{"formula": "a free-standing (111) film of 2 cation layers cut from monoclinic (P21/c) Hf0.5Zr0.5O2", "case": "Hf and Zr in alternate planes, bare", "xc": "r2SCAN+rVV10", "remark": "not checked against measurements", "spacing between cation layers 1 and 2 (counted from the surface, mean of both faces) [Å]": 2.789}
{"formula": "m-HfO2 (-111) slab in vacuum (P21/c, 5 cation layers)", "case": "H2O coverage of 6 per 44 Å² on each side", "xc": "r2SCAN+rVV10", "remark": "not checked against measurements", "spacing between cation layers 1 and 2 (counted from the surface, mean of both faces) [Å]": 3.131, "spacing between cation layers 2 and 3 (counted from the surface, mean of both faces) [Å]": 3.139}